Formula	Symmetry	Case	Functional	Remark	Result
YLuCl6	Fm-3m	-	DFT (PBEsol)	doubtful	hole mass (harmonic mean over directions) 1.786 m_e
Ba₂Ca₂Cd₂AsPBi₂	Cm	-	DFT (PBEsol)	doubtful: the gap is so narrow that the bands may be inverted	hole mass (harmonic mean over directions) 0.107 m_e
Ca6SO2Cl6	P-31m	-	PBEsol+D3	-	hole mass (harmonic mean over directions) 1.030 m_e; shear modulus (Hill average) 18.95 GPa; Young's modulus (Hill average) 48.47 GPa; highest zone-centre vibration of the computed cell 352.5 cm⁻¹; energy of mixing from Ca2SCl2 and Ca2OCl2 in the P-3m1 structure 37.37 meV/atom; Poisson's ratio (Hill average) 0.279
ZnCd₄S₄Se	P1	-	DFT (r2SCAN)	-	hole mass (harmonic mean over directions) 0.336 m_e; energy of mixing from Cd5S4Se and Zn5S4Se in the I-4 structure 4.571 meV/atom
ordered MgSe₀.₂Te₀.₈	I4̄m2	-	DFT (PBEsol)	-	hole mass (harmonic mean over directions) 0.452 m_e
K₂TiBr₄I₂	C2/m	-	TPSS	doubtful	hole mass (harmonic mean over directions) 1.665 m_e
Cs₂CaH₄	I4/mmm	-	DFT (PBEsol)	-	hole mass (harmonic mean over directions) 0.954 m_e
Ti₂Sn₃S₄Se₆	Cm	-	rVV10	doubtful: the gap is so narrow that the bands may be inverted	hole mass (harmonic mean over directions) 0.398 m_e
Ti₄Fe₃RuAl₈	P4̄3m	-	AM05	-	hole mass (harmonic mean over directions) 0.863 m_e; energy of mixing from TiRuAl2 and TiFeAl2 in the F-43m structure 2.100 meV/atom
Hf₃TiS₄Se₄	Cm	-	MVS	-	hole mass (harmonic mean over directions) 0.303 m_e
TaNb2Se6H3	Cm	-	r2SCAN+D3(BJ)	-	hole mass (harmonic mean over directions) 1.023 m_e; shear modulus (Hill average) 34.76 GPa; Young's modulus (Hill average) 85.93 GPa; energy of mixing from TaSe2H and NbSe2H in the R3m structure -0.736 meV/atom; Poisson's ratio (Hill average) 0.236
HgZn₄S₂Te₃	Cm	-	DFT (r2SCAN)	doubtful	hole mass (harmonic mean over directions) 0.492 m_e
LiIn₅S₄Se₄	P4̄2m	-	SCAN+rVV10	doubtful	hole mass (harmonic mean over directions) 0.562 m_e
Pb3SSeTe	P21/m	-	r2SCAN+rVV10	-	hole mass (harmonic mean over directions) 0.347 m_e
In4Se3S	Pm	sheet, 1 layer	rVV10	-	hole mass (harmonic mean over directions) 3.960 m_e
Li8ZnCdN4	P2/m	-	TASK	-	hole mass (harmonic mean over directions) 1.318 m_e; median energy of the optical transitions 5.486 eV
AlGa5Te6	Cm	-	HSE06+D3(BJ)	-	hole mass (harmonic mean over directions) 0.221 m_e; highest zone-centre vibration of the computed cell 394.1 cm⁻¹; energy of mixing from GaTe and AlTe in the R-3m structure -3.507 meV/atom; Poisson's ratio (Hill average) 0.225
MgZnPb₄Sn₂Se₄S₄	Pm	-	AM05	-	hole mass (harmonic mean over directions) 0.185 m_e
MgPb₇Se₈	C2/m	-	DFT (PBEsol)	-	hole mass (harmonic mean over directions) 0.240 m_e
Mg₂CdZn₂S₅	I4̄m2	-	N12	-	hole mass (harmonic mean over directions) 0.585 m_e
Mg2Zn2Se3Te	Cm	-	DFT (r2SCAN)	-	hole mass (harmonic mean over directions) 0.388 m_e
Cd4Mg3ZnO8	P1	-	DFT-LDA	-	hole mass (harmonic mean over directions) 0.524 m_e
Hf₃Zr₂S₅Se₅	Cm	-	rev-vdW-DF2	-	hole mass (harmonic mean over directions) 0.272 m_e
Sc₂NbVO₈	Amm2	-	WC	doubtful	hole mass (harmonic mean over directions) 2.490 m_e